Simulation summary

rev-vdW-DF2 predicts that an ordered monolayer of the carboxylic acid C9H18O2 (R-COOH → RCOO* + H*, R = octyl, H* on a surface anion) on unmodified HfO2(001) in the monoclinic phase (2.53 molecules per nm², 2 per cell) (remark: this kind of calculation missed its lab check; includes a rearrangement of the surface) has a monolayer thickness (from the uncoated surface's top atom to the molecules', not counting H) of 5.9 Å.
rev-vdW-DF2 gives an ordered monolayer of the aminosilane C15H35NSi (O-H* + R-SiMe2(NMe2) → O-SiMe2R* + HNMe2, R = undecyl) on α-quartz SiO2(0001) with 9.7 geminal silanols per nm² (3.25 molecules per nm², 2 per cell) (remark: this kind of calculation missed its lab check) a monolayer thickness (from the uncoated surface's top atom to the molecules', not counting H) of 10.8 Å.
rev-vdW-DF2 predicts that an ordered monolayer of the phosphonic acid C6H7O3P (R-PO(OH)2 → RPO3* + H2, R = phenyl) on clean W(110) (3.54 molecules per nm², 1 per cell) (remark: this kind of calculation missed its lab check) has a monolayer thickness (from the uncoated surface's top atom to the molecules', not counting H) of 7.2 Å.
rev-vdW-DF2 gives an ordered monolayer of the phosphonic acid C10H6F17O3P (R-PO(OH)2 → RPO3H* + ½ H2, R = 1H,1H,2H,2H-perfluorodecyl) on unfunctionalized TiN(100) (2.8 molecules per nm², 1 per cell) (remark: this kind of calculation missed its lab check) a monolayer thickness (from the uncoated surface's top atom to the molecules', not counting H) of 13.5 Å.
rev-vdW-DF2 predicts that an ordered monolayer of the thiol C8H18S (R-SH → RS* + H*, R = octyl, H* on a surface anion) on bare (101) surface of anatase TiO2 (2.58 molecules per nm², 1 per cell) (remark: this kind of calculation missed its lab check; protons moved, so the layer isn't quite the equation's product) has a monolayer thickness (from the uncoated surface's top atom to the molecules', not counting H) of 6.3 Å.
rev-vdW-DF2 predicts that an ordered monolayer of the phosphonic acid C6H7O3P (R-PO(OH)2 → RPO3H* + H*, R = phenyl, H* on a surface anion) on unfunctionalized Cu2O(111) (4.84 molecules per nm², 3 per cell) (remark: this kind of calculation missed its lab check; a non-stoichiometric surface may be more stable; not every molecule is bonded to the surface; protons moved, so the layer isn't quite the equation's product; includes a rearrangement of the surface) has a monolayer thickness (from the uncoated surface's top atom to the molecules', not counting H) of 6.9 Å.
rev-vdW-DF2 predicts that an ordered monolayer of the phosphonic acid C18H39O3P (R-PO(OH)2 → RPO3H* + ½ H2, R = octadecyl) on clean Au(111) (3.92 molecules per nm², 2 per cell) (remark: this kind of calculation missed its lab check; without the herringbone reconstruction) has a monolayer thickness (from the uncoated surface's top atom to the molecules', not counting H) of 18.9 Å.
rev-vdW-DF2 gives an ordered monolayer of the alcohol C12H26O (R-OH → RO* + ½ H2, R = dodecyl) on clean Ru(0001) (4.54 molecules per nm², 2 per cell) (remark: this kind of calculation missed its lab check) a monolayer thickness (from the uncoated surface's top atom to the molecules', not counting H) of 13.6 Å.
rev-vdW-DF2 gives an ordered monolayer of the amine C18H39N (R-NH2 → RNH2*, R = octadecyl) on bare α-Al2O3(0001) (2.56 molecules per nm², 1 per cell) (remark: this kind of calculation missed its lab check) a monolayer thickness (from the uncoated surface's top atom to the molecules', not counting H) of 12.3 Å.
rev-vdW-DF2 gives an ordered monolayer of the phosphonic acid C4H11O3P (R-PO(OH)2 → RPO3* + H2, R = butyl) on clean Cu(111) (3.64 molecules per nm², 1 per cell) (remark: this kind of calculation missed its lab check) a monolayer thickness (from the uncoated surface's top atom to the molecules', not counting H) of 5.9 Å.
rev-vdW-DF2 gives an ordered monolayer of the amine C18H39N (R-NH2 → RNH2*, R = octadecyl) on unmodified WO3(001) in the monoclinic phase (3.69 molecules per nm², 2 per cell) (remark: this kind of calculation missed its lab check) a monolayer thickness (from the uncoated surface's top atom to the molecules', not counting H) of 14.7 Å.
rev-vdW-DF2 predicts that an ordered monolayer of the phosphonic acid C6H7O3P (R-PO(OH)2 → RPO3H* + ½ H2, R = phenyl) on clean Ta(110) (3.72 molecules per nm², 2 per cell) (remark: this kind of calculation missed its lab check) has a monolayer thickness (from the uncoated surface's top atom to the molecules', not counting H) of 6.9 Å.